Task: estimate the LDA result for V<sub>4</sub>Mo<sub>2</sub>MnFe (space group Pmm2) (remark: doubtful: the average over energy may be far from the value at the Fermi level itself, and can even change the other way).
Answer: density of states within about 0.4 eV of the Fermi energy 0.782 states/eV per atom

Q: What does r2SCAN+rVV10+SOC give for a substitutional Nb impurity at the Ti site (3-fold site) in Ti<sub>2</sub>W<sub>2</sub>C<sub>3</sub> (space group R3m) (sublattice concentration 1/8)?
A: The density of states within about 0.4 eV of the Fermi energy is 0.393 states/eV per atom.

Q: What does r2SCAN give for a substitutional Mn impurity at the Zr site (next to 4 Hf and 8 Zr) in MgHfZr<sub>6</sub> (space group P4/mmm) (sublattice concentration 1/24)?
A: The density of states within about 0.4 eV of the Fermi energy is 1.133 states/eV per atom, the spin polarization near E<sub>F</sub> is 0.64 % and the max. atomic spin moment m<sub>s</sub> is 4.144 μ_B.

Q: What does mTASK give for a neutral missing C atom (next to 2 Al, 1 Ti and 3 V) in TiAlV<sub>2</sub>C<sub>4</sub> (space group P-1) (32-atom simulation cell)?
A: The density of states within about 0.4 eV of the Fermi energy is 0.301 states/eV per atom.

Q: What does r2SCAN give for alpha-ditantalum carbide?
A: The density of states within about 0.4 eV of the Fermi energy is 0.245 states/eV per atom.

Task: estimate the HSE06 result for YPdGa<sub>2</sub> (space group Cmcm).
Answer: density of states within about 0.4 eV of the Fermi energy 0.339 states/eV per atom

Q: What does r2SCAN give for a substitutional Ba impurity at the Sr site in Sr<sub>2</sub>CoPdN (space group P4/mmm) (sublattice concentration 1/12)?
A: The density of states within about 0.4 eV of the Fermi energy is 0.425 states/eV per atom.

Task: estimate the MS-PBEl result for a substitutional Pb impurity at the Ta site in Ta<sub>2</sub>AlC MAX phase (space group P6<sub>3</sub>/mmc) (sublattice concentration 1/16).
Answer: density of states within about 0.4 eV of the Fermi energy 0.339 states/eV per atom

Task: estimate the PBEsol result for a neutral Co-on-Pt antisite defect (next to 2 Co, 2 Ni and 8 Pt) in Co<sub>2</sub>Pt<sub>6</sub>Ni (space group Fmmm) (27-atom simulation cell).
Answer: density of states within about 0.4 eV of the Fermi energy 1.129 states/eV per atom, spin polarization near E<sub>F</sub> -42.29 %, total spin moment m<sub>s</sub> of the cell 22.51 μ_B and max. atomic spin moment m<sub>s</sub> 2.035 μ_B

Task: estimate the PBEsol result for Zr<sub>3</sub>IrRhAuZn<sub>3</sub> (space group P3).
Answer: density of states within about 0.4 eV of the Fermi energy 0.603 states/eV per atom

Task: estimate the PBEsol result for HfZrInAl (space group P4mm).
Answer: density of states within about 0.4 eV of the Fermi energy 0.669 states/eV per atom

Task: estimate the r2SCAN+rVV10 result for Co3Pt (space group I4/mmm).
Answer: density of states within about 0.4 eV of the Fermi energy 0.870 states/eV per atom, spin polarization near E<sub>F</sub> -73.61 % and max. atomic spin moment m<sub>s</sub> 2.075 μ_B

Task: estimate the PBEsol result for a substitutional Li impurity at the Ag site in BaAg<sub>2</sub> (space group Cmmm) (sublattice concentration 1/16) (remark: doubtful).
Answer: density of states within about 0.4 eV of the Fermi energy 0.424 states/eV per atom

Q: What does HISS give for a substitutional Bi impurity at the Nb site in NbSe<sub>4</sub> (space group C2/c) (sublattice concentration 1/6)?
A: The density of states within about 0.4 eV of the Fermi energy is 0.178 states/eV per atom.

Task: estimate the rev-vdW-DF2 result for a neutral W vacancy in Nb2WS5Se (space group Cm) (36-atom cell).
Answer: density of states within about 0.4 eV of the Fermi energy 0.570 states/eV per atom

Q: What does GAM give for Pt<sub>5</sub>Zn<sub>6</sub> (space group Immm)?
A: The density of states within about 0.4 eV of the Fermi energy is 0.244 states/eV per atom.

Task: estimate the PBEsol result for a substitutional Si impurity at the Sn site (next to 2 Ge and 2 Sn) in ordered Sn<sub>0.4</sub>Ge<sub>0.6</sub> (space group C2) (sublattice concentration 1/12).
Answer: density of states within about 0.4 eV of the Fermi energy 0.062 states/eV per atom

Task: estimate the MGGAC result for a neutral B-on-Ni antisite defect in Ni<sub>6</sub>BSn<sub>2</sub> (space group Fm-3m) (36-atom simulation cell).
Answer: density of states within about 0.4 eV of the Fermi energy 0.535 states/eV per atom

Task: estimate the MS-PBEl result for a substitutional Rh impurity at the Pt site in Pt<sub>2</sub>Sn<sub>3</sub> (space group P6<sub>3</sub>/mmc) (8.33% Rh substitution) (remark: doubtful).
Answer: density of states within about 0.4 eV of the Fermi energy 0.296 states/eV per atom

Task: estimate the r2SCAN result for a neutral missing Hf atom (site 1 of 2) in Hf<sub>6</sub>C<sub>5</sub>O (space group C2/m) (36-atom simulation cell).
Answer: density of states within about 0.4 eV of the Fermi energy 0.149 states/eV per atom

Task: estimate the PBEsol result for a substitutional Ir impurity at the Pt site in PtZn<sub>3</sub> (space group I4/mmm) (sublattice concentration 1/9).
Answer: density of states within about 0.4 eV of the Fermi energy 0.236 states/eV per atom

Task: estimate the rev-vdW-DF2 result for a neutral missing Zr atom in MgZr<sub>2</sub>Pt<sub>2</sub> (space group P4/mbm) (30-atom simulation cell).
Answer: density of states within about 0.4 eV of the Fermi energy 0.710 states/eV per atom

Q: What does LDA give for ordered Sn<sub>0.5</sub>Ge<sub>0.1875</sub>Si<sub>0.3125</sub> (space group Pm)?
A: The density of states within about 0.4 eV of the Fermi energy is 0.098 states/eV per atom.

Task: estimate the HISS result for Ba<sub>2</sub>SrPd<sub>4</sub>Sn<sub>3</sub> (space group P-4m2).
Answer: density of states within about 0.4 eV of the Fermi energy 0.473 states/eV per atom